Formula, Symmetry, Method, Result
Na2CdMoF8, C2/m, r²SCAN+U, saturation magnetization 0.13 T
Ti2Mn, I4/mmm, r2SCAN, reflectance at 450 nm 57 %; reflectance at 550 nm 56 %; reflectance at 633 nm 54 %; reflectance at 650 nm 55 %
MgPd6Pt, Fm-3m, r2SCAN, average QTAIM atomic volume of Mg 5.3 Å^3; average QTAIM atomic volume of Pd 16.2 Å^3; average QTAIM atomic volume of Pt 17.0 Å^3
Na4SnTe4, P2_12_12_1, r²SCAN+rVV10, Sn 5s electron count per atom (filled states) 1.3; barycentre of the filled part of the Sn 5s band referenced to the valence band edge Ev -7.66 eV; Sn 5p electron count per atom (filled states) 2.3; Te 5s electron count per atom (filled states) 1.8; barycentre of the filled part of the Te 5s band referenced to the valence band edge Ev -10.21 eV; Te 5p electron count per atom (filled states) 4.8
C40H24N6O8Zn2, P-1, HSE06, "calculated smallest direct band-gap energy Eg,dir 3.69 eV; calculated band-gap energy (incl. SOC) 3.58 eV"
TlCuZrTe2S, Cmcm, r²SCAN+rVV10, electronic density of states N(EF) with SO coupling 0.02 per eV per atom
Nd3TiSb5, P6_3/mcm, r²SCAN+rVV10, unscreened Drude plasma frequency ħω_p 3.31 eV; minimum Drude plasma frequency over polarization directions 2.16 eV; lowest plasmon energy ħω_pl 15.15 eV; solar absorptance of an opaque sample 48 %; daylight transmission at 10 nm thickness 24 %; spectral width of the indefinite-permittivity range 0.00 eV
CaMgPtIn, Cmc2_1, r2SCAN, Ca 3d partial density of states at the Fermi level per eV per Ca atom 0.31; Pt 5d partial density of states at the Fermi level per eV per Pt atom 0.17; In 5s partial density of states at the Fermi level per eV per In atom 0.041; In 5p partial density of states at the Fermi level per eV per In atom 0.60
BaRuInGa2, P4/mmm, r2SCAN, Ba 5d partial density of states at the Fermi level per eV per Ba atom 1.05; Ru 4d partial density of states at the Fermi level per eV per Ru atom 0.79; In 5s partial density of states at the Fermi level per eV per In atom 0.004; In 5p partial density of states at the Fermi level per eV per In atom 0.33; Ga 4s partial density of states at the Fermi level per eV per Ga atom 0.006; Ga 4p partial density of states at the Fermi level per eV per Ga atom 0.24
Tl2MgCoF6, Fm-3m, r²SCAN+U, absolute local spin moment on Co including SOC 2.67 μ_B
Sr3Au4In7, C2/m, r2SCAN, B0 60 GPa
Li2PuF6, P-31m, r²SCAN+U, absolute local spin moment on Pu including SOC 3.36 μ_B; total ms (with SOC) 3.84 μB per formula unit